Computed values

a free-standing (-111) film of 6 cation layers cut from monoclinic (P21/c) Hf0.5Zr0.5O2, Hf and Zr in alternate planes, with 2 H2O taken up on each face, doped with 1 Sr for Hf and 1 O vacancy per 44 Å² cell, dopants in the middle layers; r2SCAN+rVV10 (remark: not checked against measurements); solution energy (taking up rock-salt SrO and giving off monoclinic HfO2) 1.658 eV per Sr